Formula	Space group	Case	Method	Result
Ba8Bi6O21	P-1, No. 2	-	DFT (r2SCAN)	reflectivity difference ΔR between polarisations at λ = 633 nm 4 points; average interband ε2 from 800 to 2500 nm 2.5; spectrally averaged (700–1350 nm) volume-normalised absorption of a small nanosphere in water 5.1 μm² per μm³; spectrally averaged (400–700 nm) volume-normalised absorption of a small nanosphere in water 10.1 μm² per μm³
Bi2Hg4TaO4F4	P-1, No. 2	wavelength: 633, thickness: 10	r2SCAN+rVV10	reflectivity difference ΔR between polarisations at λ = 633 nm 76 points
Li2Cu5S5	R3m	-	DFT (r2SCAN)	reflectivity difference ΔR between polarisations at λ = 633 nm 8 points; average interband ε2 from 800 to 2500 nm 9.7; spectrally averaged (700–1350 nm) volume-normalised absorption of a small nanosphere in water 30.8 μm² per μm³; spectrally averaged (400–700 nm) volume-normalised absorption of a small nanosphere in water 13.0 μm² per μm³
BiGa2O4	I4_1/amd, No. 141	-	DFT (r2SCAN)	reflectivity difference ΔR between polarisations at λ = 633 nm 48 points; average interband ε2 from 800 to 2500 nm 0.5; spectrally averaged (700–1350 nm) volume-normalised absorption of a small nanosphere in water 36.4 μm² per μm³; spectrally averaged (400–700 nm) volume-normalised absorption of a small nanosphere in water 4.2 μm² per μm³
LiMgGa10O16	C222_1, No. 20	wavelength: 633, thickness: 10	DFT (r2SCAN)	reflectivity difference ΔR between polarisations at λ = 633 nm 0 points; spectrally averaged (400–700 nm) volume-normalised absorption of a small nanosphere in water 1.0 μm² per μm³; spectrally averaged (700–1350 nm) volume-normalised absorption of a small nanosphere in water 24.7 μm² per μm³; average interband ε2 from 800 to 2500 nm 0.2
KLiBa2Ag2Te6	Pmmn, No. 59	-	r2SCAN+rVV10	reflectivity difference ΔR between polarisations at λ = 633 nm 43 points; red-green coordinate a* minus yellow-blue coordinate b* 38
ZnB4N4	P-3m1, No. 164	-	DFT (r2SCAN)	reflectivity difference ΔR between polarisations at λ = 633 nm 7 points
Mg3Zr12N16	Im-3m, No. 229	-	DFT (r2SCAN)	reflectivity difference ΔR between polarisations at λ = 633 nm 0 points; average interband ε2 from 800 to 2500 nm 1.4; spectrally averaged (700–1350 nm) volume-normalised absorption of a small nanosphere in water 32.2 μm² per μm³; spectrally averaged (400–700 nm) volume-normalised absorption of a small nanosphere in water 12.0 μm² per μm³
HfNb12O29	I-4m2, No. 119	wavelength: 633, thickness: 10	DFT (r2SCAN)	reflectivity difference ΔR between polarisations at λ = 633 nm 15 points; spectrally averaged (400–700 nm) volume-normalised absorption of a small nanosphere in water 4.3 μm² per μm³; spectrally averaged (700–1350 nm) volume-normalised absorption of a small nanosphere in water 25.2 μm² per μm³; average interband ε2 from 800 to 2500 nm 3.8
Ca2YCu3O6	C2/m, No. 12	-	DFT (r2SCAN)	reflectivity difference ΔR between polarisations at λ = 633 nm 4 points; average interband ε2 from 800 to 2500 nm 0.1; spectrally averaged (700–1350 nm) volume-normalised absorption of a small nanosphere in water 30.3 μm² per μm³; spectrally averaged (400–700 nm) volume-normalised absorption of a small nanosphere in water 11.8 μm² per μm³
LaMnO3 (lanthanum manganese oxide)	Pnma, No. 62	-	DFT (r2SCAN)	reflectivity difference ΔR between polarisations at λ = 633 nm 1 points; average interband ε2 from 800 to 2500 nm 4.1; spectrally averaged (700–1350 nm) volume-normalised absorption of a small nanosphere in water 21.9 μm² per μm³; spectrally averaged (400–700 nm) volume-normalised absorption of a small nanosphere in water 6.2 μm² per μm³
Y2MnTe7	Cmcm, No. 63	-	r2SCAN+rVV10	reflectivity difference ΔR between polarisations at λ = 633 nm 44 points
MgHf6N8	Fm-3m, No. 225	-	DFT (r2SCAN)	reflectivity difference ΔR between polarisations at λ = 633 nm 0 points; average interband ε2 from 800 to 2500 nm 0.1; spectrally averaged (700–1350 nm) volume-normalised absorption of a small nanosphere in water 33.9 μm² per μm³; spectrally averaged (400–700 nm) volume-normalised absorption of a small nanosphere in water 6.0 μm² per μm³
Ba2SnSbO6	Fm-3m, No. 225	-	r2SCAN+rVV10	reflectivity difference ΔR between polarisations at λ = 633 nm 0 points; average interband ε2 from 800 to 2500 nm 1.4; spectrally averaged (700–1350 nm) volume-normalised absorption of a small nanosphere in water 40.3 μm² per μm³; spectrally averaged (400–700 nm) volume-normalised absorption of a small nanosphere in water 4.7 μm² per μm³
LaPt2O4	I4_1/a, No. 88	-	DFT (r2SCAN)	reflectivity difference ΔR between polarisations at λ = 633 nm 10 points; average interband ε2 from 800 to 2500 nm 6.2; spectrally averaged (700–1350 nm) volume-normalised absorption of a small nanosphere in water 23.2 μm² per μm³; spectrally averaged (400–700 nm) volume-normalised absorption of a small nanosphere in water 4.8 μm² per μm³
Sr4TiNb3O12	P4/mmm	-	DFT (r2SCAN)	reflectivity difference ΔR between polarisations at λ = 633 nm 7 points; average interband ε2 from 800 to 2500 nm 0.8; spectrally averaged (700–1350 nm) volume-normalised absorption of a small nanosphere in water 50.4 μm² per μm³; spectrally averaged (400–700 nm) volume-normalised absorption of a small nanosphere in water 3.3 μm² per μm³